crystal, space group, case, method, result
wurtzite germanium carbide, "P63mc, No. 186", "(10-10) surface, 8.4 Å film, hydrogen-capped", HSE06@PBE, calculated smallest direct gap 3.643 eV
GeSi2N4, P21/m, "(010) surface, 5.9 Å film", HSE06@PBE, electron affinity 4.20 eV